Calculated properties

At the r²SCAN level, LaTaN2O [Fmmm] (remark: doubtful) shows a hole mass (harmonic mean over directions) of 0.318 m_e.
At the LAK level, tetragonal Sr$_2$TiSnO$_6$ [P4/mmm] (remark: doubtful) shows a hole mass (harmonic mean over directions) of 1.100 m_e.
According to GGA-PBEsol, tetragonal BaPbZr$_2$O$_6$ [P4/mmm] (uniaxially strained by +1.6% along [001], zero transverse strain) (remark: doubtful) has a hole mass (harmonic mean over directions) of 1.535 m_e.
At the DFT-LDA level, trigonal Mo$_2$SSe$_3$ [P3m1] shows a hole mass (harmonic mean over directions) of 0.935 m_e.
According to WC, trigonal MgZn$_5$O$_6$ [P$\bar{3}$m1] (under uniaxial strain of -1% in the [11$\bar{2}$0] direction) has a hole mass (harmonic mean over directions) of 1.065 m_e, an energy relative to the unstrained cell of 0.673 meV/atom and a uniaxial stress, positive in tension of -2.466 GPa.
According to GGA-PBEsol, a nanosheet of GaSe has a hole mass (harmonic mean over directions) of 3.054 m_e.
At the r²SCAN level, SrTiN2 [P4/nmm] (at 5 GPa) (remark: doubtful) shows a hole mass (harmonic mean over directions) of 0.415 m_e.
According to GGA-PBE, orthorhombic TlGaSeTe [Fmmm] (remark: doubtful: the gap is so narrow that the bands may be inverted) has a hole mass (harmonic mean over directions) of 0.370 m_e.
According to GGA-PBEsol, monoclinic HfZr$_3$O$_8$ [C2/m] (remark: doubtful) has a hole mass (harmonic mean over directions) of 0.700 m_e.
At the mBJ level, monoclinic Pb$_7$S$_6$Se [C2/m] (under uniaxial strain of +1% in the [001] direction) shows a hole mass (harmonic mean over directions) of 0.188 m_e.
According to r²SCAN, Y2Sc2InN5 [C2/m] has a hole mass (harmonic mean over directions) of 0.584 m_e.
According to WC, rhombohedral ZnCdGeSiO$_6$ [R3] (remark: doubtful) has a hole mass (harmonic mean over directions) of 2.263 m_e.